First-principles data

| Crystal | System | Method | Remark | Lower limit of log10 of the uptake rate on Cu(111) over that on SiO2 (150 °C) | Lower limit of log10 of the uptake rate on Cu(111) over that on SiO2 (250 °C) | Upper limit of log10 of the uptake rate on Cu(111) over that on SiO2 (150 °C) | Upper limit of log10 of the uptake rate on Cu(111) over that on SiO2 (250 °C) |
|---|---|---|---|---|---|---|---|
| clean Cu(111) surface versus an a-SiO₂ surface with 4.1 OH groups per nm² | initial uptake of dichlorobis(cyclopentadienyl)hafnium after the inhibitor bis(dimethylamino)dimethylsilane (100 Pa; a full layer wherever it stays), P_prec = 10 Pa | transition-state theory on rev-vdW-DF2//r²SCAN+rVV10 (no better than guessing on published processes) | this method missed its lab check on sticking probabilities; first steps on ideal surfaces, not a film's selectivity; one patch of a glass that a learned potential made; the limits are for a further step that takes 1 s or no time; the reference surface relaxed to a lower form; the slab has a lower form; this approach missed its lab check on selectivity; uptake on Cu(111) may be too high; uptake on SiO2 may be too high | 9.9 | 6.9 | 16.8 | 13.9 |